DFT results

At the r2SCAN+rVV10 level, a-Ge48Se32S20 (at.%) (remark: a learned potential made the glass) shows a vibrational specific heat (harmonic, T = 100 K) of 0.243 kJ/(kg K), a vibrational specific heat (harmonic, T = 150 K) of 0.298 kJ/(kg K), a vibrational specific heat (harmonic, T = 200 K) of 0.326 kJ/(kg K), a vibrational specific heat (harmonic, T = 250 K) of 0.342 kJ/(kg K), a vibrational specific heat (harmonic, T = 300 K) of 0.351 kJ/(kg K) and a vibrational specific heat (harmonic, T = 400 K) of 0.361 kJ/(kg K).
According to r2SCAN+rVV10, a-Si49C40N11 (at.%, 2.800 g/cm3) (remark: a learned potential made the glass) has a vibrational specific heat (harmonic, T = 100 K) of 0.158 kJ/(kg K), a vibrational specific heat (harmonic, T = 150 K) of 0.328 kJ/(kg K), a vibrational specific heat (harmonic, T = 200 K) of 0.489 kJ/(kg K), a vibrational specific heat (harmonic, T = 250 K) of 0.627 kJ/(kg K), a vibrational specific heat (harmonic, T = 300 K) of 0.740 kJ/(kg K) and a vibrational specific heat (harmonic, T = 400 K) of 0.899 kJ/(kg K).
According to r2SCAN+rVV10, silicon yttrium oxynitride glass (Y/(Si+Y) = 0.09, N/(N+O) = 0.17) (remark: a learned potential made the glass) has a vibrational specific heat (harmonic, T = 100 K) of 0.231 kJ/(kg K), a vibrational specific heat (harmonic, T = 150 K) of 0.371 kJ/(kg K), a vibrational specific heat (harmonic, T = 200 K) of 0.490 kJ/(kg K), a vibrational specific heat (harmonic, T = 250 K) of 0.591 kJ/(kg K), a vibrational specific heat (harmonic, T = 300 K) of 0.676 kJ/(kg K) and a vibrational specific heat (harmonic, T = 400 K) of 0.804 kJ/(kg K).
According to DFT-r2SCAN, amorphous Co72B28 (remark: a learned potential made the glass) has a vibrational specific heat (harmonic, T = 500 K) of 0.511 kJ/(kg K) and a vibrational specific heat (harmonic, T = 600 K) of 0.522 kJ/(kg K).